Simulation summary

With ωB97M-V/SMD//B3LYP-D4, we obtain for the aqueous cleavage of the Si-N bond of Si(OH)3-NHSi(OH)3 (a cluster model of silicon nitride) by HO2⁻ (keeping its O-O bond) (3 further explicit waters, etchant at 1 mol/L, associative path) (remark: this method missed its lab check) an electronic energy of the reactant complex relative to the separated reactants of -94.8 kJ/mol, an electronic energy of the first transition state relative to the separated reactants (Si-O forms) of -55.1 kJ/mol, an electronic energy of the first intermediate relative to the separated reactants (adduct) of -76.9 kJ/mol, an electronic energy of the second transition state relative to the separated reactants (H transfer) of -44.6 kJ/mol, an electronic energy of the second intermediate relative to the separated reactants (adduct) of -94.3 kJ/mol and an electronic energy of the third transition state relative to the separated reactants (Si-N breaks) of -76.0 kJ/mol.
Calculations on a hydroxyl's O at interstitial H (charge +1) in amorphous indium-gallium oxide (1:1 In:Ga) with r2SCAN ΔSCF (remark: a learned potential made the glass; some sites include a lasting rearrangement of the glass) yield a scatter (1σ) of the core-level O 1s binding-energy shift (over 32 sites) of 0.36 eV.